DFT results

Crystal, System, Theory, Remark, Result
amorphous InGaO_x (In/Ga = 2/1), "In atom (bonded to 6 O; 3.87 Å from the defect) at an O vacancy holding one H (charge +1; as H on metal; the missing O was bonded to 1 In and 2 Ga; nearest metals In at 1.6 Å, Ga at 1.9 Å, Ga at 3.2 Å, In at 3.2 Å and Ga at 3.3 Å)", HSE06 on r2SCAN geometries, "such values missed their lab check, which had only other elements; a learned potential made the glass; includes a lasting rearrangement of the glass", quadrupole coupling C_Q of ¹¹⁵In 375 MHz
amorphous InZnO_x (In/Zn = 2/1), "In atom (bonded to 6 O; 3.84 Å from the defect) at an O vacancy holding one H (charge +1; as H on metal; the missing O was bonded to 2 In and 1 Zn; nearest metals Zn at 1.8 Å, In at 2.1 Å, In at 2.6 Å, In at 3.7 Å and Zn at 3.8 Å)", LAK on r2SCAN geometries, "such values missed their lab check, which had only other elements; a learned potential made the glass; includes a lasting rearrangement of the glass", quadrupole coupling C_Q of ¹¹⁵In 126 MHz
amorphous InGaO_x (In/Ga = 3/1), "In atom (bonded to 6 O; 3.18 Å from the defect) at interstitial H (charge -1; as a hydroxyl; nearest metals In at 2.5 Å, In at 2.5 Å, In at 2.6 Å, In at 2.8 Å and In at 3.2 Å)", HSE06 on r2SCAN geometries, "such values missed their lab check, which had only other elements; a learned potential made the glass; metals trap two of the electrons, and in HSE06 such forms are almost never as stable as charge +1; includes a lasting rearrangement of the glass", quadrupole coupling C_Q of ¹¹⁵In 212 MHz
amorphous form of InGaZnO4, "In atom (bonded to 6 O; 3.96 Å from the defect) at an O vacancy (charge +2; the missing O was bonded to 4 Zn; nearest metals Zn at 2.3 Å, Zn at 2.4 Å, Zn at 2.4 Å, Zn at 3.3 Å and Zn at 3.4 Å)", HSE06 on r2SCAN geometries, "such values missed their lab check, which had only other elements; a learned potential made the glass", quadrupole coupling C_Q of ¹¹⁵In 175 MHz
amorphous In-Ga-Zn-O (In:Ga:Zn = 4:1:1), "In atom (bonded to 5 O; 3.63 Å from the defect) at an O vacancy holding one H (charge +1; as H on metal; the missing O was bonded to 4 In; nearest metals In at 2.1 Å, In at 2.3 Å, In at 2.5 Å, In at 2.6 Å and Ga at 3.3 Å)", r2SCAN, "such values missed their lab check, which had only other elements; a learned potential made the glass; the sign means little, as η is near 1", quadrupole coupling C_Q of ¹¹⁵In 203 MHz; field-gradient asymmetry η 0.91
amorphous In-Ga-Zn-O (In:Ga:Zn = 2:1:1), "In atom (bonded to 6 O; 2.03 Å from the defect) at an O vacancy (charge +2; the missing O was bonded to 2 In and 1 Ga; nearest metals In at 2.0 Å, In at 2.3 Å, Ga at 2.5 Å, In at 3.1 Å and In at 3.4 Å)", HSE06 on r2SCAN geometries, "such values missed their lab check, which had only other elements; a learned potential made the glass; includes a lasting rearrangement of the glass", quadrupole coupling C_Q of ¹¹⁵In 304 MHz
amorphous In-Ga oxide (In:Ga = 1:1), "In atom (bonded to 6 O at 2.15 to 2.34 Å), defect-free, quenched sample 6", r2SCAN, "such values missed their lab check, which had only other elements; a learned potential made the glass; the sign means little, as η is near 1", quadrupole coupling C_Q of ¹¹⁵In 154 MHz; field-gradient asymmetry η 0.99
amorphous In-Ga-Zn-O (In:Ga:Zn = 3:2:1), "In atom (bonded to 5 O at 2.07 to 2.19 Å) (the lower in coupling of 2 such), no defects, quench #6", r2SCAN, "such values missed their lab check, which had only other elements; a learned potential made the glass", quadrupole coupling C_Q of ¹¹⁵In -90 MHz; field-gradient asymmetry η 0.75
amorphous InGaO_x (In/Ga = 1/2), "In atom (bonded to 6 O; 3.59 Å from the defect) at interstitial H (charge -1; as a hydroxyl; nearest metals Ga at 2.4 Å, In at 2.6 Å, Ga at 2.7 Å, Ga at 2.8 Å and Ga at 3.1 Å)", LAK on r2SCAN geometries, "such values missed their lab check, which had only other elements; a learned potential made the glass; metals trap two of the electrons, and in HSE06 such forms are almost never as stable as charge +1; includes a lasting rearrangement of the glass", quadrupole coupling C_Q of ¹¹⁵In -181 MHz
amorphous In-Ga-Zn-O (In:Ga:Zn = 2:1:2), "In atom (bonded to 6 O; 3.70 Å from the defect) at an O vacancy with one H 2.1 Å away (charge -1; as H on metal; the missing O was bonded to 3 In and 1 Zn; the metals nearest to the vacant site are Zn at 1.7 Å, In at 1.7 Å, In at 2.1 Å, In at 2.6 Å and Zn at 3.6 Å)", r2SCAN, "such values missed their lab check, which had only other elements; a learned potential made the glass; it may ionize in a larger cell; metals trap two of the electrons, and in HSE06 such forms are almost never as stable as charge +1", quadrupole coupling C_Q of ¹¹⁵In 191 MHz; field-gradient asymmetry η 0.17
amorphous InZnO_x (In/Zn = 5/1), "In atom (bonded to 5 O and 1 H; to 6 O without the defect; 1.97 Å from the defect) at an O vacancy holding one H (charge +1; as H on metal; the missing O was bonded to 1 In and 2 Zn; nearest metals Zn at 1.8 Å, Zn at 1.9 Å, In at 2.0 Å, In at 3.2 Å and In at 3.7 Å)", HSE06 on r2SCAN geometries, "such values missed their lab check, which had only other elements; a learned potential made the glass", quadrupole coupling C_Q of ¹¹⁵In -146 MHz
amorphous In-Ga-Zn-O (In:Ga:Zn = 10:1:1), "In atom (bonded to 6 O at 2.10 to 2.44 Å), no defects, quench #7", r2SCAN, "such values missed their lab check, which had only other elements; a learned potential made the glass; the sign means little, as η is near 1", quadrupole coupling C_Q of ¹¹⁵In 139 MHz; field-gradient asymmetry η 0.92
amorphous In-Ga-Zn-O (In:Ga:Zn = 1:4:1), "In atom (bonded to 5 O; 3.41 Å from the defect) at interstitial H (charge -1; as a hydroxyl; nearest metals Zn at 2.4 Å, Ga at 2.5 Å, Zn at 2.6 Å, Ga at 2.6 Å and In at 3.1 Å)", r2SCAN, "such values missed their lab check, which had only other elements; a learned potential made the glass; metals trap two of the electrons, and in HSE06 such forms are almost never as stable as charge +1; includes a lasting rearrangement of the glass", quadrupole coupling C_Q of ¹¹⁵In -200 MHz; field-gradient asymmetry η 0.63
amorphous In-Ga oxide (In:Ga = 1:5), "In atom (bonded to 5 O; 2.66 Å from the defect) at interstitial H (charge -1; as a hydroxyl; nearest metals Ga at 2.6 Å, In at 2.7 Å, Ga at 2.8 Å, Ga at 2.9 Å and Ga at 3.2 Å)", r2SCAN, "such values missed their lab check, which had only other elements; a learned potential made the glass; metals trap two of the electrons, and in HSE06 such forms are almost never as stable as charge +1; includes a lasting rearrangement of the glass", quadrupole coupling C_Q of ¹¹⁵In -335 MHz; field-gradient asymmetry η 0.54
amorphous form of In2O3, "In atom (bonded to 6 O; 3.11 Å from the defect) at interstitial H (charge -1; as a hydroxyl; nearest metals In at 2.3 Å, In at 2.6 Å, In at 2.7 Å, In at 2.9 Å and In at 3.0 Å)", LAK on r2SCAN geometries, "such values missed their lab check, which had only other elements; a learned potential made the glass; metals trap two of the electrons, and in HSE06 such forms are almost never as stable as charge +1; includes a lasting rearrangement of the glass", quadrupole coupling C_Q of ¹¹⁵In 153 MHz
amorphous In-Ga-Zn oxide (In:Ga:Zn = 2:1:3), "In atom (bonded to 6 O; 3.98 Å from the defect) at an O vacancy holding one H (charge +1; as H on metal; the missing O was bonded to 1 In, 1 Ga and 2 Zn; nearest metals Zn at 1.8 Å, Zn at 1.9 Å, In at 2.2 Å, Ga at 2.3 Å and Zn at 3.4 Å)", r2SCAN, "such values missed their lab check, which had only other elements; a learned potential made the glass", quadrupole coupling C_Q of ¹¹⁵In 216 MHz; field-gradient asymmetry η 0.32